We ran MACE-MPA-0 (machine-learned potential) on ordered Sr0.25Ca0.75O3 [C2] and found that its E_f is -1.6 eV atom⁻¹.